At the r2SCAN meta-GGA level, Fe substituting for Ir in MoIr3 (space group P63/mmc) (1 in 18) shows a unit-cell parameter a of 5.490 Å, a unit cell dimension c of 4.380 Å, a mean dopant–neighbour distance over the 12 closest atoms of 2.707 Å and a change in average atomic volume of -0.567 %.
At the GAM level, Ti3Ni2Zn (space group P4/mmm) shows a calculated bandgap energy of 0.00 eV.
According to DFT (PBEsol), Cr12GaSn2 (space group I4/m, no. 87) has an elastic stiffness constant C33 of 389.7 GPa, an elastic stiffness constant C44 of 127.1 GPa, a max. Γ phonon freq. (computed cell) of 342.8 cm⁻¹, an enthalpy of mixing ΔH_mix from the I4/m end members Cr4Sn and Cr4Ga of 1.906 meV atom⁻¹, a Poisson's ratio (Voigt–Reuss–Hill average) of 0.285 and a longitudinal wave velocity of the polycrystalline aggregate of 6.816 km s⁻¹.
At the MACE-MPA-0 (machine-learned potential) level, CrN2Nb2Ta (space group P4/nmm, no. 129) shows a frequency of the lowest Γ-point optical mode (negative values denote imaginary frequencies) of 59.69 cm⁻¹.
According to r²SCAN+rVV10, the (001) surface of P4V (space group C2/c, no. 15) (5.4 Å thick film) (remark: doubtful: it includes the strain energy of another functional's geometry) has a surface energy σ of 1.15 J/m2.
According to HISS, the (100) surface of CoGe2 (space group C2/m, no. 12) (3.6 Å thick film) (remark: doubtful) has an average DOS within approximately ±0.2 eV of the Fermi level of 0.281 states/eV per atom.
At the DFT (PBEsol) level, an In atom occupying a Nb lattice site (5-fold site) in Ba2Nb5O9 (space group P4/mmm, no. 123) (1 out of 10) shows an average DOS within approximately ±0.4 eV of the Fermi level of 0.220 states/eV per atom.
At the DFT (PBEsol) level, the (010) surface of BaPtZn3 (space group Cmc21, no. 36) (18.0 Å thick film) (remark: doubtful: the cells may differ in a second way, such as a distortion that only some of them made, so their differences needn't come from the stated change) shows a work function φ of 2.95 eV.